Crystal; Symmetry; Theory; Result
Cu2CdSiSe4; Pmn21; r2SCAN; "average Bader charge of Cu 0.42 e; average Bader charge of Cd 0.82 e; average Bader charge of Si 2.11 e; average Bader charge of Se -0.94 e"
pyrochlore La2Ti2O7; Fd-3m; r2SCAN; "average Bader charge of La 2.15 e; average Bader charge of Ti 2.37 e; average Bader charge of O -1.29 e"